First-principles data

Calculations on a surface Zr atom (bonded to 6 O, and to F of the adsorbate; 0.9 Å below the adsorbate-free surface's top heavy atom; one of 3 alike) beside reacted WF6 (split into F5W (on O and Zr) and F (on Zr)) on pristine monoclinic ZrO2(-111) (0.75 nm⁻² coverage) with PBEsol ΔSCF on r2SCAN+rVV10 geometries (remark: its lab check passed, but had no case like this; other products may be lower; less sure for a transition metal in a compound) yield a binding energy offset of the zirconium 3d5/2 photoemission peak from the substrate's own peak of 0.25 eV.